Task: estimate the r²SCAN result for ZrO2:(V,N) in the polar Pca2₁ phase, 3.12% cation-site V and 1.56% anion-site N (relaxed lattice parameters and positions (zero stress), one Zr31VO63N SQS, no configurational averaging) (remark: not checked against measurements).
Answer: mean optical permittivity 5.12

Task: estimate the r²SCAN+rVV10 result for O-deficient, Tb-doped monoclinic HfO2 (P21/c), 18.8% of cation sites holding Tb and 4.69% of O sites empty for charge neutrality (relaxed lattice parameters and positions (zero stress), one Hf26Tb6O61 SQS, no configurational averaging) (remark: not checked against measurements).
Answer: mean optical permittivity 4.43

Task: estimate the HSE result for tetragonal (P42/nmc) Hf0.5Zr0.5O2 with La on 6.25% of the cation sites and W on 3.12% of the cation sites (stress-free, one quasi-random Zr15Hf14La2WO64 cell) (remark: not checked against measurements; the tetragonal cell is distorted, and is tetragonal only on average).
Answer: mean optical permittivity 4.58

Q: What does r²SCAN give for Mg-Ta co-doped m-Hf0.5Zr0.5O2 (P21/c), 6.25 cat% Mg and 12.5 cat% Ta (relaxed lattice parameters and positions (zero stress), one Hf13Zr13Ta4Mg2O64 SQS, no configurational averaging) (remark: not checked against measurements)?
A: The mean optical permittivity is 4.72.

Q: What does GGA-PBEsol give for Pca2_1 HfO2:(Al,Sc) with 3.12% Al and 3.12% Sc on the cation sublattice and 1.56% charge-compensating V_O on the O sublattice (relaxed lattice parameters and positions (zero stress), one Hf30AlScO63 SQS, no configurational averaging) (remark: not checked against measurements)?
A: The mean optical permittivity is 5.07.

Q: What does r²SCAN give for P42/nmc tetragonal ZrO2 containing 6.25% barium and 12.5% niobium on the metal sites (relaxed lattice parameters and positions (zero stress), one Zr26Nb4Ba2O64 SQS, no configurational averaging) (remark: not checked against measurements; the tetragonal cell is distorted, and is tetragonal only on average; the cell is held, and may deform if free)?
A: The mean optical permittivity is 5.03.

Task: estimate the r²SCAN+rVV10 result for oxygen-deficient monoclinic HfO2 (P21/c) with La at a cation fraction of 6.25%, compensating vacancies at 1.56% of the oxygen positions and plane-by-plane dopant filling of contiguous cation planes normal to the polar cell's b axis (σ = 0, Hf30La2O63 supercell) (remark: not checked against measurements).
Answer: mean optical permittivity 4.58

Q: What does r²SCAN give for ZrO2:(Al,H) in the polar Pca2₁ phase, 6.25% cation-site Al and 3.12% anion-site H (relaxed lattice parameters and positions (zero stress), one Zr30Al2O62H2 SQS, no configurational averaging) (remark: not checked against measurements)?
A: The mean optical permittivity is 4.97.

Task: estimate the r²SCAN+rVV10 result for gadolinium and titanium co-doped monoclinic Hf0.5Zr0.5O2 (P21/c) on 6.25% and 3.12% of cation sites respectively, with 1.56% of O sites vacant for charge compensation (relaxed lattice parameters and positions (zero stress), one Zr15Hf14Gd2TiO63 SQS, no configurational averaging) (remark: not checked against measurements).
Answer: mean optical permittivity 4.72

Task: estimate the LDA result for polar orthorhombic (Pca21) HfO2 with Y on 6.25% of the cation sites and P on 6.25% of the cation sites (stress-free, one quasi-random Hf28Y2P2O64 cell) (remark: not checked against measurements).
Answer: mean optical permittivity 4.94

Q: What does GGA-PBEsol give for P42/nmc tetragonal ZrO2 containing 6.25% magnesium and 12.5% niobium on the metal sites (relaxed lattice parameters and positions (zero stress), one Zr26Nb4Mg2O64 SQS, no configurational averaging) (remark: not checked against measurements)?
A: The mean optical permittivity is 5.65.

Task: estimate the GGA-PBEsol result for HfO2:Y,H (P21/c monoclinic) with 3.12% cation-site Y and 1.56% anion-site H (relaxed lattice parameters and positions (zero stress), one Hf31YO63H SQS, no configurational averaging) (remark: not checked against measurements).
Answer: mean optical permittivity 4.93